According to r2SCAN+rVV10, the reaction Si-H + CH3OH → Si-OCH3 + H2 of one molecule with one Si-H bond in amorphous hydrogenated silicon with 10 at.% hydrogen content (simulated as H₁₂Si₁₀₈) (at one 1.5 Å bond picked for a low transition state, with the attacked Si bonded to H at 1.50, Si at 2.32, Si at 2.36 and Si at 2.37 Å, and the leaving H to 1 Si, with the molecule beside it, before it reacts) (remark: a learned potential made the glass; other bonds change too) has a net atomic charge on the attacked Si (Bader) of 0.66 e, an atoms-in-molecules (AIM) net charge of the leaving hydrogen of -0.64 e, a Bader effective charge of the O atom originating from the molecule of -1.32 e and a Bader effective charge of the H atom that undergoes transfer of 0.63 e. At the r2SCAN+rVV10 level, the reaction Si-O + H2 → Si-H + H-O of one molecule with one Si-O bond in non-crystalline MgSiO₃ (once reacted, for a typical 1.73 Å bond whose attacked Si has 4 O neighbours and whose leaving O has 2 Si and 1 Mg neighbours at 94° and 158° to the bond) (remark: a learned potential made the glass; other bonds change too) shows a net atomic charge on the attacked Si (Bader) of 3.12 e, an atoms-in-molecules (AIM) net charge of the leaving oxygen of -1.52 e, a q_Bader(attacking H of the molecule) of -0.72 e and a Bader effective charge of the H atom that undergoes transfer of 0.69 e.